Simulation summary

- Hg₂Sn₂AsSb₃ (Cm): SevenNet-l3i5 (machine-learned potential) ΔHf 0.0 eV/atom
- IrPt (I4₁/amd): PET-OMAD-S (machine-learned potential) ΔHf 0.1 eV/atom
- Pd₂Cd (C2/m): DFT-PBEsol ΔHf -0.3 eV/atom
- Hg2Cd3Te5 (R3m): BLYP+D3(BJ) ΔHf -0.2 eV/atom
- Sc2RuNi (P4/mmm): DFT-r2SCAN ΔHf -0.6 eV/atom
- La₂MnIr₄As₃ (P4̄m2): SevenNet-l3i5 (machine-learned potential) (remark: not the ground state) ΔHf -0.7 eV/atom
- Ti₅Fe₄Ir (P4/mmm): DFT-r2SCAN (remark: doubtful) ΔHf -0.4 eV/atom
- Ga₄AsBi₃ (P4̄3m): PET-MAD-S 1.6 (machine-learned potential) ΔHf -0.1 eV/atom
- MgZnPbMnO₆ (R3): r²SCAN+rVV10 (remark: doubtful: it includes the strain energy of another functional's geometry) ΔHf -1.9 eV/atom
- NaBi₂TaO₆ (R3), ordering with R3 symmetry, 29% of pairs unlike: DFT-r2SCAN ΔHf -2.0 eV/atom
- BaB2O3F2 (P31m): DFT-HSE06 (remark: doubtful: it includes the strain energy of another functional's geometry) ΔHf -3.1 eV/atom
- C₁₀H₂F₄O₂S (P1̄): r²SCAN+rVV10 (remark: doubtful: it includes the strain energy of another functional's geometry) ΔHf -0.5 eV/atom
- lanthanum pyrosilicate (C2/m): DFT-HSE06 ΔHf -3.3 eV/atom
- MnFe4Pd2Ni (P4/mmm): PET-OMat-S (machine-learned potential) ΔHf 0.0 eV/atom
- Cu2Au2In3Sn (Pmm2): DFT-r2SCAN ΔHf -0.1 eV/atom
- Sr₃HfTiO₇ (I4mm): revTPSS (remark: doubtful: it includes the strain energy of another functional's geometry) ΔHf -3.2 eV/atom
- LiO₂Br (Cmcm): MACE-MPA-0+D3(BJ) (machine-learned potential) ΔHf -0.9 eV/atom
- Ba₃HfGeO₇ (I4mm): MACE-MPA-0 (machine-learned potential) ΔHf -2.9 eV/atom
- GaBAs₂ (P4̄m2): DFT-r2SCAN ΔHf -0.1 eV/atom
- Ti₂PtPdGa₂ (P6̄m2): DFT (LDA) (remark: doubtful: it includes the strain energy of another functional's geometry) ΔHf -0.8 eV/atom
- ScTi₂NiO₆ (R3): DFT-HSE06 (remark: doubtful: it includes the strain energy of another functional's geometry) ΔHf -3.0 eV/atom
- GaCoF6 (R-3): BEEF-vdW (remark: doubtful: it includes the strain energy of another functional's geometry) ΔHf -2.2 eV/atom
- HfTiNb₂Si₄ (Pmmm): MACE-MPA-0 (machine-learned potential) ΔHf -0.4 eV/atom
- ScMnSn (Pnma): DFT-HSE06 (remark: doubtful: it includes the strain energy of another functional's geometry) ΔHf -0.4 eV/atom
- LuBiO4 (P21/c): MACE-MPA-0 (machine-learned potential) ΔHf -2.2 eV/atom
- La₂V₂C₃ (C2/m): DFT (LDA) (remark: doubtful: it includes the strain energy of another functional's geometry) ΔHf -0.3 eV/atom
- TiNi6As (P4/mmm): r²SCAN-L (remark: doubtful: it includes the strain energy of another functional's geometry) ΔHf -0.3 eV/atom
- ReSSe (Pm): r²SCAN+D3(BJ) ΔHf -0.4 eV/atom
- Au₈InSn₂ (C2/m): DFT-PBEsol ΔHf -0.1 eV/atom
- TaIr (Pm3̄m): DFT-r2SCAN ΔHf -0.3 eV/atom
- Ga₄AlB₃Sb₈ (Pmm2): PET-OMat-S (machine-learned potential) ΔHf 0.2 eV/atom
- Ni₄In₃ (I4/mmm): DFT-PBEsol ΔHf 0.0 eV/atom